According to ωB97X-D3(BJ), gaseous Sn(OH)(dmap) (name: (1-dimethylamino-2-propoxo)(hydroxo)tin) has a shortest Sn–O bond length (central atom to ligand) of 2.013 Å, a largest Sn–O separation between centre and ligand of 2.024 Å, a distance between Sn and N of 2.375 Å, a minimum bond angle θ(N–Sn–O) of 76 degrees, a widest N–Sn–O angle of 84 degrees and an O–Sn–O valence angle of 97 degrees.
According to ωB97X-D3(BJ), gaseous Sn(OMe)4⁻ (doublet, anion of: tetramethoxotin) has a shortest Sn–O bond length (central atom to ligand) of 2.012 Å, a largest Sn–O separation between centre and ligand of 2.088 Å, a smallest ∠(O–Sn–O) of 92 degrees and a largest O–Sn–O bond angle of 172 degrees.
At the PBE0-D3(BJ) level, gaseous [Sn(OH)2]2 shows a minimum Sn-O distance from the central atom to a ligand of 2.008 Å, a r_max(Sn–O), central atom to ligand of 2.188 Å, a partial charge on the central Sn from IAO population analysis of 0.95 e, a q_Bader(Sn), central atom of 1.35 e and a central atom–central atom distance of 3.257 Å.